DFT results

| compound | space group | case | method | remark | result |
|---|---|---|---|---|---|
| HCN/Ru(10-15) adsorption system | - | - | detailed balance with unit sticking on RPBE//rev-vdW-DF2 | the same calculation in rev-vdW-DF2 missed its lab check on binding energies | log10 of the desorption rate constant in s⁻¹ (200 °C) -1.3; log10 of the desorption rate constant in s⁻¹ (300 °C) 1.9; log10 of the desorption rate constant in s⁻¹ (400 °C) 4.2 |
| InGaZnO4 in the amorphous phase | - | O atom (bonded to 1 In, 2 Ga and 1 Zn; 2.76 Å from the defect) at an O vacancy (charge +2; the missing O was bonded to 2 In and 1 Zn; nearest metals Zn at 2.1 Å, In at 2.2 Å, In at 2.4 Å, Ga at 3.1 Å and Ga at 3.4 Å) | LAK on r²SCAN geometries | such values missed their lab check; a learned potential made the glass | quadrupole coupling C_Q of ¹⁷O 2.05 MHz |
| polar orthorhombic (Pca21) Hf0.5Zr0.5O2 with Er on 6.25% of the cation sites and compensating vacancies on 1.56% of the O sites | - | (111) film at 0% biaxial strain, one quasi-random Hf15Zr15Er2O63 cell, single domain, axis 1 the long one and 3 along the polarization as counted from fluorite | DFT (LDA) | not checked against measurements | elastic constant C44 85 GPa; elastic constant C55 85 GPa; elastic constant C66 121 GPa |
| monoclinic zirconia | P2_1/c, monoclinic | Hg replacing Zr, total magnetic moment 0 μB for q = 0 and 1 μB for q = -1, metastable configuration at q = 0 | DFT (r2SCAN) | one charge is never the lowest (negative U) | mass-weighted displacement ΔQ between the charge states (0/-1) 2.72 amu^½ Å; largest displacement of an atom between the charge states (0/-1) 0.19 Å |
| gaseous CH3CC | - | - | ωB97M-V//ωB97X-D3(BJ) | not checked against measurements | adiabatic ionization energy (the cation is rearranged) 8.31 eV |
| gas-phase ligand exchange between AlCl3 and SiH(CH3)3 to form AlHCl2 and SiCl(CH3)3 | - | - | transition-state theory with Eckart tunneling on CCSD(T)//ωB97X-D3(BJ) | not checked against measurements | log10 of the rate constant in cm³ molecule⁻¹ s⁻¹ (100 °C, high-pressure limit) -21.5; log10 of the rate constant in cm³ molecule⁻¹ s⁻¹ (200 °C, high-pressure limit) -20.0; log10 of the rate constant in cm³ molecule⁻¹ s⁻¹ (300 °C, high-pressure limit) -19.0; log10 of the rate constant in cm³ molecule⁻¹ s⁻¹ (400 °C, high-pressure limit) -18.3 |
| Ruddlesden-Popper Sr2TiO4 with 1 Sn for Ti in 4 formula units | - | stress-free, space group P4/m, the ideal Ruddlesden-Popper cell's axes a ≤ b, single domain at 0 K and fixed strain | r²SCAN+rVV10 with PBEsol's Born charges and ε∞ | this method missed its lab check | mean static permittivity 56.5; static permittivity along a 75.9; static permittivity along b 75.9; static permittivity along c 17.6 |
| Y3Cu4Ge4 | Immm, orthorhombic | crystal structure from r²SCAN, cell edges a, b, c in order of increasing length | DFT (r2SCAN) | - | mean Fermi velocity 6.37 ×10⁵ m/s |
| free pair of neutral oxygen and technetium atoms | - | lowest-energy state found, zero impact parameter, as a function of c.m. collision energy | scalar-relativistic r²SCAN | not checked against measurements; r2SCAN's free Tc atom has a configuration that isn't the lowest in CCSD(T) | distance of closest approach (at 1 eV) 1.290 Å; distance of closest approach (at 3 eV) 1.250 Å; distance of closest approach (at 10 eV) 1.154 Å; distance of closest approach (at 30 eV) 1.012 Å; distance of closest approach (at 100 eV) 0.820 Å |
| HBr at the mono-Cl-terminated Si(111) surface, one Cl per topmost Si | - | molecular adsorption, coverage 0.87 nm⁻² | ωB97M-V//r²SCAN+rVV10 | not checked against measurements | adsorption energy (negative if bound) -0.16 eV |
| polar orthorhombic (Pca21) Hf0.5Zr0.5O2 with Lu on 3.12% of the cation sites and Ta on 3.12% of the cation sites | - | zero stress, single Hf15Zr15LuTaO64 SQS, single domain, axis 1 ∥ long axis, axis 3 ∥ P (fluorite reference) | r²SCAN+rVV10 | not checked against measurements | elastic constant C44 93 GPa; elastic constant C55 94 GPa; elastic constant C66 133 GPa |
| Co(CO)3(NO) adsorbed at the fluorinated (0001) face of α-Al2O3, 15.3 bridging F per square nanometre | - | molecular adsorption, coverage 0.73 nm⁻² | HSE06-D3//r²SCAN+rVV10 | not checked against measurements | adsorption energy (negative if bound) -0.46 eV |
| CH2* → CH* + H* on the N-terminated ε-TaN(10-11) surface | - | - | r²SCAN+rVV10//rev-vdW-DF2 | not checked against measurements | reaction energy (each species adsorbed separately) -0.84 eV |
| reaction Ir(C2H4)2Cp(g) + 4 AlH(CH3)2(g) → IrAl(s) + AlCp(g) + 2 Al(CH3)3(g) + 2 C2H4(g) + H2(g) + 2 CH4(g) | - | - | ωB97M(2) with measured sublimation enthalpies and rev-vdW-DF2's formation energy of the solid | the same calculation in ωB97M-V missed its lab check | reaction enthalpy at 298 K -3.18 eV |
| α-cristobalite SiO2(101) with 4.9 single silanols per nm² | - | band of the scissor of CH2 bonded to C and Si (one mode per cell) at the reacting site after the step O-H* + Si(nPr)Cl3 → O-Si(nPr)Cl2* + HCl, 1.6 nm² cell | DFT-PBEsol | such values missed their lab check in r2SCAN+rVV10; the product may have lower forms | harmonic wavenumber 1361 cm-1 |
| KAu4Sn2 | I-4c2, tetragonal | r2SCAN-relaxed structure | LAK | - | product ρλ of resistivity and mean free path (constant mean free path, along a) 23.2 ×10⁻¹⁶ Ω m²; product ρλ of resistivity and mean free path (constant mean free path, along c) 13.3 ×10⁻¹⁶ Ω m²; product ρλ of resistivity and mean free path (constant mean free path, from the conductivity's mean over directions) 18.6 ×10⁻¹⁶ Ω m² |